* ScCuGe [F-43m]: r2SCAN incompressibility 107 GPa